Calculated properties

crystal & symmetry & theory & result \\
\hline
Ga4SnSb2Se & I-4 & r2SCAN+rVV10 & ρ 5.43 g/cm3; energy relative to competing phases 58 meV per atom; atomisation energy per atom 3.20 eV per atom \\
SnIn2ZnAs4 (103) & I-42m & DFT-r2SCAN & surface formation energy 0.69 J/m2 \\